Relaxed structures from a DFT study of SiHCl3 adsorbed on bare Cu(100)

They can include metastable forms and reference structures, such as a clean host or a free molecule. Learned potentials proposed many of the starting structures, and made any amorphous part.

A slab (Cl3Cu64HSi), relaxed in r2SCAN+rVV10 with the first 32 atoms held:
69
Lattice="10.07 0 0 0 10.07 0 0 0 26" pbc="T T F"
Cu 1.259 1.259 5
Cu 3.776 1.259 5
Cu 6.294 1.259 5
Cu 8.811 1.259 5
Cu 1.259 3.776 5
Cu 3.776 3.776 5
Cu 6.294 3.776 5
Cu 8.811 3.776 5
Cu 1.259 6.294 5
Cu 3.776 6.294 5
Cu 6.294 6.294 5
Cu 8.811 6.294 5
Cu 1.259 8.811 5
Cu 3.776 8.811 5
Cu 6.294 8.811 5
Cu 8.811 8.811 5
Cu 0 0 6.78
Cu 2.518 0 6.78
Cu 5.035 0 6.78
Cu 7.553 0 6.78
Cu 0 2.518 6.78
Cu 2.518 2.518 6.78
Cu 5.035 2.518 6.78
Cu 7.553 2.518 6.78
Cu 0 5.035 6.78
Cu 2.518 5.035 6.78
Cu 5.035 5.035 6.78
Cu 7.553 5.035 6.78
Cu 0 7.553 6.78
Cu 2.518 7.553 6.78
Cu 5.035 7.553 6.78
Cu 7.553 7.553 6.78
Cu 1.261 1.257 8.573
Cu 3.773 1.26 8.572
Cu 6.292 1.259 8.567
Cu 8.816 1.257 8.569
Cu 1.261 3.772 8.569
Cu 3.779 3.778 8.579
Cu 6.294 3.784 8.587
Cu 8.81 3.778 8.576
Cu 1.259 6.296 8.567
Cu 3.778 6.292 8.575
Cu 6.299 6.289 8.597
Cu 8.804 6.294 8.587
Cu 1.258 8.815 8.572
Cu 3.773 8.815 8.571
Cu 6.296 8.81 8.575
Cu 8.81 8.809 8.579
Cu 2.518 0 10.312
Cu 5.036 0.002 10.307
Cu 7.552 0.01 10.304
Cu 10.069 0 10.309
Cu 0.001 2.517 10.306
Cu 2.518 2.519 10.309
Cu 5.037 2.51 10.305
Cu 7.554 2.502 10.301
Cu 0.016 5.034 10.301
Cu 2.508 5.036 10.304
Cu 5.02 5.038 10.333
Cu 7.567 5.021 10.344
Cu 0.008 7.551 10.305
Cu 2.516 7.552 10.307
Cu 5.024 7.564 10.3
Cu 7.55 7.569 10.333
H 7.757 4.832 12.21
Cl 5.079 5.15 13.295
Cl 7.438 7.508 13.298
Si 7.087 5.501 13.375
Cl 7.837 4.749 15.101

A slab (Cl3Cu64HSi), relaxed in r2SCAN+rVV10 with the first 32 atoms held:
69
Lattice="10.07 0 0 0 10.07 0 0 0 26" pbc="T T F"
Cu 1.259 1.259 5
Cu 3.776 1.259 5
Cu 6.294 1.259 5
Cu 8.811 1.259 5
Cu 1.259 3.776 5
Cu 3.776 3.776 5
Cu 6.294 3.776 5
Cu 8.811 3.776 5
Cu 1.259 6.294 5
Cu 3.776 6.294 5
Cu 6.294 6.294 5
Cu 8.811 6.294 5
Cu 1.259 8.811 5
Cu 3.776 8.811 5
Cu 6.294 8.811 5
Cu 8.811 8.811 5
Cu 0 0 6.78
Cu 2.518 0 6.78
Cu 5.035 0 6.78
Cu 7.553 0 6.78
Cu 0 2.518 6.78
Cu 2.518 2.518 6.78
Cu 5.035 2.518 6.78
Cu 7.553 2.518 6.78
Cu 0 5.035 6.78
Cu 2.518 5.035 6.78
Cu 5.035 5.035 6.78
Cu 7.553 5.035 6.78
Cu 0 7.553 6.78
Cu 2.518 7.553 6.78
Cu 5.035 7.553 6.78
Cu 7.553 7.553 6.78
Cu 1.26 1.256 8.573
Cu 3.778 1.262 8.579
Cu 6.293 1.26 8.576
Cu 8.814 1.256 8.574
Cu 1.259 3.774 8.571
Cu 3.78 3.777 8.583
Cu 6.292 3.778 8.588
Cu 8.811 3.778 8.576
Cu 1.258 6.297 8.571
Cu 3.776 6.295 8.576
Cu 6.294 6.291 8.582
Cu 8.809 6.293 8.578
Cu 1.257 8.813 8.574
Cu 3.773 8.812 8.572
Cu 6.297 8.812 8.571
Cu 8.814 8.81 8.574
Cu 0 0 10.314
Cu 2.519 0 10.313
Cu 0.004 2.518 10.309
Cu 2.514 2.518 10.311
Cu 5.037 2.515 10.326
Cu 7.563 2.508 10.302
Cu 0.006 5.036 10.306
Cu 2.506 5.035 10.306
Cu 5.028 5.044 10.323
Cu 7.556 5.033 10.325
Cu 0 7.551 10.313
Cu 2.517 7.554 10.308
Cu 5.036 7.565 10.305
Cu 7.553 7.556 10.311
Cu 5.035 10.065 10.306
Cu 7.553 10.066 10.31
Cl 4.633 5.485 13.322
Cl 5.412 2.255 13.384
Cl 7.821 4.555 13.402
Si 5.944 4.105 14.044
H 5.916 4.124 15.51

A slab (Cl3Cu64HSi), relaxed in r2SCAN+rVV10 with the first 32 atoms held:
69
Lattice="10.07 0 0 0 10.07 0 0 0 26" pbc="T T F"
Cu 1.259 1.259 5
Cu 3.776 1.259 5
Cu 6.294 1.259 5
Cu 8.811 1.259 5
Cu 1.259 3.776 5
Cu 3.776 3.776 5
Cu 6.294 3.776 5
Cu 8.811 3.776 5
Cu 1.259 6.294 5
Cu 3.776 6.294 5
Cu 6.294 6.294 5
Cu 8.811 6.294 5
Cu 1.259 8.811 5
Cu 3.776 8.811 5
Cu 6.294 8.811 5
Cu 8.811 8.811 5
Cu 0 0 6.78
Cu 2.518 0 6.78
Cu 5.035 0 6.78
Cu 7.553 0 6.78
Cu 0 2.518 6.78
Cu 2.518 2.518 6.78
Cu 5.035 2.518 6.78
Cu 7.553 2.518 6.78
Cu 0 5.035 6.78
Cu 2.518 5.035 6.78
Cu 5.035 5.035 6.78
Cu 7.553 5.035 6.78
Cu 0 7.553 6.78
Cu 2.518 7.553 6.78
Cu 5.035 7.553 6.78
Cu 7.553 7.553 6.78
Cu 1.256 1.258 8.573
Cu 3.772 1.259 8.57
Cu 6.298 1.26 8.569
Cu 8.815 1.259 8.574
Cu 1.257 3.773 8.573
Cu 3.779 3.779 8.579
Cu 6.292 3.781 8.581
Cu 8.812 3.774 8.574
Cu 1.257 6.294 8.568
Cu 3.785 6.294 8.59
Cu 6.288 6.294 8.59
Cu 8.812 6.294 8.571
Cu 1.259 8.813 8.574
Cu 3.779 8.809 8.58
Cu 6.293 8.809 8.579
Cu 8.813 8.814 8.573
Cu 0 -0.001 10.314
Cu 2.517 -0.001 10.309
Cu 5.035 0.015 10.302
Cu 7.553 0.002 10.308
Cu 0 2.518 10.314
Cu 2.516 2.516 10.308
Cu 5.035 2.506 10.302
Cu 7.552 2.517 10.309
Cu 0 5.036 10.311
Cu 2.505 5.035 10.301
Cu 5.034 5.028 10.342
Cu 7.563 5.036 10.308
Cu 2.508 7.549 10.306
Cu 0.002 7.552 10.311
Cu 5.038 7.564 10.338
Cu 7.567 7.552 10.307
H 2.711 6.466 12.88
Cl 4.956 4.681 13.242
Cl 5.14 7.987 13.235
Si 3.941 6.397 13.686
Cl 3.512 6.424 15.666

A slab (Cl3Cu64HSi), relaxed in r2SCAN+rVV10 with the first 32 atoms held:
69
Lattice="10.07 0 0 0 10.07 0 0 0 26" pbc="T T F"
Cu 1.259 1.259 5
Cu 3.776 1.259 5
Cu 6.294 1.259 5
Cu 8.811 1.259 5
Cu 1.259 3.776 5
Cu 3.776 3.776 5
Cu 6.294 3.776 5
Cu 8.811 3.776 5
Cu 1.259 6.294 5
Cu 3.776 6.294 5
Cu 6.294 6.294 5
Cu 8.811 6.294 5
Cu 1.259 8.811 5
Cu 3.776 8.811 5
Cu 6.294 8.811 5
Cu 8.811 8.811 5
Cu 0 0 6.78
Cu 2.518 0 6.78
Cu 5.035 0 6.78
Cu 7.553 0 6.78
Cu 0 2.518 6.78
Cu 2.518 2.518 6.78
Cu 5.035 2.518 6.78
Cu 7.553 2.518 6.78
Cu 0 5.035 6.78
Cu 2.518 5.035 6.78
Cu 5.035 5.035 6.78
Cu 7.553 5.035 6.78
Cu 0 7.553 6.78
Cu 2.518 7.553 6.78
Cu 5.035 7.553 6.78
Cu 7.553 7.553 6.78
Cu 6.286 1.238 8.579
Cu 8.792 1.237 8.575
Cu 1.261 1.27 8.551
Cu 3.79 1.25 8.588
Cu 1.247 3.789 8.591
Cu 3.766 3.776 8.556
Cu 6.296 3.783 8.56
Cu 8.823 3.787 8.57
Cu 1.241 6.287 8.598
Cu 3.787 6.308 8.575
Cu 6.288 6.311 8.556
Cu 8.834 6.306 8.592
Cu 1.252 8.807 8.561
Cu 3.798 8.819 8.575
Cu 6.308 8.797 8.572
Cu 8.793 8.795 8.6
Cu 0.015 0.036 10.286
Cu 2.495 0.003 10.283
Cu 2.515 2.517 10.304
Cu 5.032 2.546 10.294
Cu 7.554 2.53 10.28
Cu 10.063 2.488 10.302
Cu 2.539 5.036 10.308
Cu 5.022 5.031 10.289
Cu 7.513 5.02 10.31
Cu 2.538 7.556 10.284
Cu 4.989 0.047 10.375
Cu 7.579 0.019 10.361
Cu 0.028 4.972 10.418
Cu 7.574 7.448 10.427
Cu 5.016 7.524 10.354
Cu 0.051 7.62 10.376
Cl 6.26 8.903 12.009
H 10.034 5.092 12.086
Si 8.749 6.05 12.066
Cl 9.837 7.753 12.846
Cl 7.748 5.354 13.739

A slab (Cl3Cu64HSi), relaxed in rev-vdW-DF2 with the first 32 atoms held:
69
Lattice="10.204 0 0 0 10.204 0 0 0 26.3458" pbc="T T F"
Cu 1.276 1.276 5.066
Cu 3.826 1.276 5.066
Cu 6.378 1.276 5.066
Cu 8.928 1.276 5.066
Cu 1.276 3.826 5.066
Cu 3.826 3.826 5.066
Cu 6.378 3.826 5.066
Cu 8.928 3.826 5.066
Cu 1.276 6.378 5.066
Cu 3.826 6.378 5.066
Cu 6.378 6.378 5.066
Cu 8.928 6.378 5.066
Cu 1.276 8.928 5.066
Cu 3.826 8.928 5.066
Cu 6.378 8.928 5.066
Cu 8.928 8.928 5.066
Cu 0 0 6.87
Cu 2.551 0 6.87
Cu 5.102 0 6.87
Cu 7.653 0 6.87
Cu 0 2.551 6.87
Cu 2.551 2.551 6.87
Cu 5.102 2.551 6.87
Cu 7.653 2.551 6.87
Cu 0 5.102 6.87
Cu 2.551 5.102 6.87
Cu 5.102 5.102 6.87
Cu 7.653 5.102 6.87
Cu 0 7.653 6.87
Cu 2.551 7.653 6.87
Cu 5.102 7.653 6.87
Cu 7.653 7.653 6.87
Cu 1.277 1.275 8.684
Cu 3.825 1.276 8.684
Cu 6.376 1.275 8.68
Cu 8.932 1.274 8.68
Cu 1.277 3.823 8.68
Cu 3.827 3.826 8.686
Cu 6.378 3.831 8.692
Cu 8.928 3.828 8.685
Cu 1.276 6.38 8.68
Cu 3.826 6.377 8.684
Cu 6.381 6.374 8.698
Cu 8.925 6.377 8.692
Cu 1.276 8.931 8.684
Cu 3.824 8.931 8.683
Cu 6.378 8.929 8.684
Cu 8.929 8.928 8.685
Cu -0.001 0 10.444
Cu 2.551 0 10.447
Cu 5.103 0.001 10.443
Cu 7.653 0.006 10.44
Cu 5.103 2.547 10.441
Cu 7.654 2.539 10.437
Cu 0 2.551 10.442
Cu 2.551 2.552 10.444
Cu 0.013 5.101 10.437
Cu 2.545 5.102 10.44
Cu 0.004 7.652 10.441
Cu 2.55 7.652 10.443
Cu 5.097 7.659 10.437
Cu 5.089 5.104 10.45
Cu 7.663 5.093 10.466
Cu 7.652 7.667 10.45
H 7.807 4.95 12.411
Cl 5.176 5.21 13.637
Si 7.197 5.558 13.648
Cl 7.545 7.579 13.64
Cl 8.036 4.717 15.309

A slab (Cl3Cu64HSi), relaxed in vdW-DF2 with the first 32 atoms held:
69
Lattice="10.6168 0 0 0 10.6168 0 0 0 27.4118" pbc="T T F"
Cu 1.327 1.327 5.271
Cu 3.981 1.327 5.271
Cu 6.636 1.327 5.271
Cu 9.289 1.327 5.271
Cu 1.327 3.981 5.271
Cu 3.981 3.981 5.271
Cu 6.636 3.981 5.271
Cu 9.289 3.981 5.271
Cu 1.327 6.636 5.271
Cu 3.981 6.636 5.271
Cu 6.636 6.636 5.271
Cu 9.289 6.636 5.271
Cu 1.327 9.289 5.271
Cu 3.981 9.289 5.271
Cu 6.636 9.289 5.271
Cu 9.289 9.289 5.271
Cu 0 0 7.148
Cu 2.655 0 7.148
Cu 5.308 0 7.148
Cu 7.963 0 7.148
Cu 0 2.655 7.148
Cu 2.655 2.655 7.148
Cu 5.308 2.655 7.148
Cu 7.963 2.655 7.148
Cu 0 5.308 7.148
Cu 2.655 5.308 7.148
Cu 5.308 5.308 7.148
Cu 7.963 5.308 7.148
Cu 0 7.963 7.148
Cu 2.655 7.963 7.148
Cu 5.308 7.963 7.148
Cu 7.963 7.963 7.148
Cu 1.328 1.327 9.034
Cu 3.98 1.328 9.034
Cu 6.635 1.327 9.031
Cu 9.292 1.327 9.032
Cu 1.328 3.98 9.032
Cu 3.981 3.981 9.035
Cu 6.634 3.98 9.033
Cu 9.293 3.978 9.03
Cu 1.328 6.637 9.031
Cu 3.98 6.635 9.033
Cu 6.636 6.636 9.037
Cu 9.291 6.638 9.033
Cu 1.327 9.291 9.034
Cu 3.979 9.293 9.032
Cu 6.636 9.292 9.033
Cu 9.291 9.291 9.035
Cu 7.971 5.301 10.842
Cu 5.303 7.968 10.845
Cu 0 0 10.857
Cu 2.654 0 10.856
Cu 5.309 0.002 10.855
Cu 7.963 0.004 10.853
Cu 0 2.655 10.856
Cu 2.654 2.655 10.857
Cu 5.309 2.652 10.855
Cu 7.963 2.651 10.852
Cu 0.003 5.308 10.852
Cu 2.65 5.308 10.853
Cu 5.305 5.309 10.852
Cu 0.002 7.962 10.855
Cu 2.653 7.963 10.855
Cu 7.963 7.966 10.852
H 8.036 5.235 13.545
Cl 5.279 5.604 14.37
Cl 7.668 7.992 14.371
Si 7.306 5.965 14.589
Cl 7.926 5.345 16.455

A slab (Cl3Cu64HSi), relaxed in rev-vdW-DF2 with the first 32 atoms held:
69
Lattice="10.204 0 0 0 10.204 0 0 0 26.3458" pbc="T T F"
Cu 1.276 1.276 5.066
Cu 3.826 1.276 5.066
Cu 6.378 1.276 5.066
Cu 8.928 1.276 5.066
Cu 1.276 3.826 5.066
Cu 3.826 3.826 5.066
Cu 6.378 3.826 5.066
Cu 8.928 3.826 5.066
Cu 1.276 6.378 5.066
Cu 3.826 6.378 5.066
Cu 6.378 6.378 5.066
Cu 8.928 6.378 5.066
Cu 1.276 8.928 5.066
Cu 3.826 8.928 5.066
Cu 6.378 8.928 5.066
Cu 8.928 8.928 5.066
Cu 0 0 6.87
Cu 2.551 0 6.87
Cu 5.102 0 6.87
Cu 7.653 0 6.87
Cu 0 2.551 6.87
Cu 2.551 2.551 6.87
Cu 5.102 2.551 6.87
Cu 7.653 2.551 6.87
Cu 0 5.102 6.87
Cu 2.551 5.102 6.87
Cu 5.102 5.102 6.87
Cu 7.653 5.102 6.87
Cu 0 7.653 6.87
Cu 2.551 7.653 6.87
Cu 5.102 7.653 6.87
Cu 7.653 7.653 6.87
Cu 1.28 1.287 8.66
Cu 3.84 1.267 8.699
Cu 6.369 1.255 8.689
Cu 8.909 1.255 8.684
Cu 1.263 3.841 8.7
Cu 3.816 3.825 8.665
Cu 6.379 3.832 8.67
Cu 8.939 3.84 8.681
Cu 1.257 6.372 8.71
Cu 3.837 6.391 8.684
Cu 6.373 6.394 8.664
Cu 8.953 6.389 8.701
Cu 1.271 8.926 8.669
Cu 3.849 8.937 8.684
Cu 6.393 8.913 8.683
Cu 8.91 8.91 8.711
Cu 0.015 0.04 10.417
Cu 2.529 0.002 10.419
Cu 10.198 2.525 10.435
Cu 2.548 2.551 10.44
Cu 5.098 2.579 10.43
Cu 7.654 2.562 10.415
Cu 2.572 5.103 10.443
Cu 5.085 5.097 10.424
Cu 7.605 5.086 10.442
Cu 2.575 7.657 10.419
Cu 5.054 0.047 10.504
Cu 7.682 0.016 10.489
Cu 0.032 5.042 10.545
Cu 5.086 7.622 10.479
Cu 0.059 7.729 10.503
Cu 7.678 7.544 10.558
H 10.113 5.162 12.235
Si 8.826 6.123 12.227
Cl 6.338 9.031 12.158
Cl 9.949 7.833 12.992
Cl 7.841 5.434 13.933

A slab (Cl3Cu64HSi), relaxed in vdW-DF2 with the first 32 atoms held:
69
Lattice="10.6168 0 0 0 10.6168 0 0 0 27.4118" pbc="T T F"
Cu 1.327 1.327 5.271
Cu 3.981 1.327 5.271
Cu 6.636 1.327 5.271
Cu 9.289 1.327 5.271
Cu 1.327 3.981 5.271
Cu 3.981 3.981 5.271
Cu 6.636 3.981 5.271
Cu 9.289 3.981 5.271
Cu 1.327 6.636 5.271
Cu 3.981 6.636 5.271
Cu 6.636 6.636 5.271
Cu 9.289 6.636 5.271
Cu 1.327 9.289 5.271
Cu 3.981 9.289 5.271
Cu 6.636 9.289 5.271
Cu 9.289 9.289 5.271
Cu 0 0 7.148
Cu 2.655 0 7.148
Cu 5.308 0 7.148
Cu 7.963 0 7.148
Cu 0 2.655 7.148
Cu 2.655 2.655 7.148
Cu 5.308 2.655 7.148
Cu 7.963 2.655 7.148
Cu 0 5.308 7.148
Cu 2.655 5.308 7.148
Cu 5.308 5.308 7.148
Cu 7.963 5.308 7.148
Cu 0 7.963 7.148
Cu 2.655 7.963 7.148
Cu 5.308 7.963 7.148
Cu 7.963 7.963 7.148
Cu 1.343 1.331 8.998
Cu 9.264 1.31 9.047
Cu 3.966 3.975 9.007
Cu 6.644 3.99 9.019
Cu 9.304 4.005 9.047
Cu 3.966 6.642 9.007
Cu 6.644 6.628 9.019
Cu 9.304 6.612 9.047
Cu 1.343 9.287 8.998
Cu 9.263 9.307 9.048
Cu 4.008 1.304 9.054
Cu 6.632 1.307 9.059
Cu 1.307 4 9.052
Cu 1.307 6.617 9.052
Cu 4.008 9.314 9.054
Cu 6.633 9.31 9.06
Cu 0.048 0 10.835
Cu 2.622 0 10.843
Cu 0.023 2.606 10.82
Cu 2.658 2.651 10.847
Cu 5.292 2.708 10.824
Cu 7.976 2.682 10.82
Cu 5.256 5.309 10.839
Cu 5.291 7.909 10.824
Cu 7.976 7.934 10.821
Cu 0.024 8.011 10.82
Cu 2.658 7.967 10.847
Cu 2.676 5.309 10.854
Cu 7.843 5.307 10.946
Cu 5.196 0 11.001
Cu 8.087 0 10.986
Cu 0.074 5.308 10.979
H 10.482 5.309 12.784
Cl 6.659 0.003 12.853
Si 8.927 5.314 12.981
Cl 8.683 3.614 14.22
Cl 8.694 7.037 14.192
